When IrNbSe4 [Pmn21] is calculated with r2SCAN+rVV10, the E_form is -0.8 eV atom⁻¹.
We ran DFT-r2SCAN on a randomly mixed alloy of BaZr0.905Sn0.095O3 [Pm-3m] and found that its E_form is -3.5 eV atom⁻¹.
When a randomly mixed alloy of Cu2Cd0.75Mn0.25GeS4 [Pmn21] is calculated with DFT-r2SCAN, the E_form is -0.5 eV atom⁻¹.
When NpOAt [P4/nmm] is calculated with r2SCAN+rVV10, the E_form is -2.6 eV atom⁻¹.
We ran DFT-r2SCAN on a randomly mixed alloy of Sc0.25In0.75NbO4 [P2/c] and found that its E_form is -2.7 eV atom⁻¹.
When cristobalite-like germanium diselenide [I-42d] is calculated with r2SCAN+rVV10, the E_form is -0.3 eV atom⁻¹. Experimentally, GeSe2 (phase not stated) has a formation enthalpy of -93.2 kJ/mol (single crystal, 298.15 K, mean of two discrepant calorimetric methods, uncertainty 12 kJ/mol, fluorine combustion).
We ran DFT-r2SCAN on a randomly mixed alloy of Zr0.25Mg0.75 [P63/mmc] and found that its E_form is 0.1 eV atom⁻¹.
When a randomly mixed alloy of CdSe0.932O0.068 [P63mc] is calculated with r2SCAN+rVV10, the E_form is -0.7 eV atom⁻¹.
We ran DFT-r2SCAN on a random alloy of Mo3.75V1.25Si3 [I4/mcm] and found that its E_form is -0.5 eV atom⁻¹.
When Ti3C2O [C2/m] is calculated with DFT-r2SCAN, the E_form is -1.7 eV atom⁻¹.
We ran DFT-r2SCAN on a randomly mixed alloy of Si2.625Fe0.375N4 [P63/m] and found that its E_form is -1.0 eV atom⁻¹.
We ran DFT-r2SCAN on a random alloy of Sr0.5Ca1.5CuO3 [Immm] and found that its E_form is -2.4 eV atom⁻¹.
When a randomly mixed alloy of Cu2MgSiSe2.5S1.5 [Pmn21] is calculated with DFT-r2SCAN, the E_form is -0.7 eV atom⁻¹.
We ran DFT-r2SCAN on ReMnSr2O6 double perovskite and found that its E_form is -2.5 eV atom⁻¹.
We ran DFT-r2SCAN on Co9Se8 [Fm-3m] and found that its E_form is -0.2 eV atom⁻¹. Measurements on Co9Se8 (Fm-3m) find a formation enthalpy of -617.6 kJ/mol, or -0.3765 eV/atom (298.15 K, direct synthesis calorimetry).
We ran DFT-r2SCAN on a randomly mixed alloy of LaAuGeSn (Sn content 75%) [P63mc] and found that its E_form is -1.0 eV atom⁻¹.
We ran r2SCAN+rVV10 on Ba2SiS4 [Pnma] and found that its E_form is -1.9 eV atom⁻¹.
When Cr2P5O16 [P2/c] is calculated with DFT-r2SCAN, the E_form is -2.3 eV atom⁻¹.
We ran DFT-r2SCAN on In6TeO12 [R-3] and found that its E_form is -1.7 eV atom⁻¹.
We ran DFT-r2SCAN on a randomly mixed alloy of Mn0.5Zr0.5Pt3 [Pm-3m] and found that its E_form is -0.8 eV atom⁻¹.
When VZrP [Pnma] is calculated with DFT-r2SCAN, the E_form is -1.2 eV atom⁻¹.
We ran r2SCAN+rVV10 on HgCdS2 [Pmn21] and found that its E_form is -0.5 eV atom⁻¹.
We ran r2SCAN+U on a randomly mixed alloy of CaV0.25Mn0.75O3 [Pnma] and found that its E_form is -2.6 eV atom⁻¹.
When Mg2SrI6 [C2/m] is calculated with r2SCAN+rVV10, the E_form is -1.4 eV atom⁻¹.
We ran r2SCAN+rVV10 on RhGeS3 [P21/m] and found that its E_form is -0.5 eV atom⁻¹.
We ran DFT-r2SCAN on HfBaN2 [P4/nmm] and found that its E_form is -1.6 eV atom⁻¹.
We ran r2SCAN+rVV10 on HgTlPS4 [P21/m] and found that its E_form is -0.3 eV atom⁻¹.
We ran r2SCAN+U on a randomly mixed alloy of Ca0.2Sr0.8Ni4O8 [R-3m] and found that its E_form is -1.3 eV atom⁻¹.
We ran r2SCAN+U on a randomly mixed alloy of YTi0.25V0.75O3 [Pnma] and found that its E_form is -3.4 eV atom⁻¹.
When Sb4Te2S [R-3m] is calculated with r2SCAN+rVV10, the E_form is -0.1 eV atom⁻¹.
When a randomly mixed alloy of V0.5Mn0.5B [Cmcm] is calculated with DFT-r2SCAN, the E_form is -0.6 eV atom⁻¹.
We ran r2SCAN+U on a randomly mixed alloy of LuV0.5Cr0.5O3 [Pnma] and found that its E_form is -3.2 eV atom⁻¹.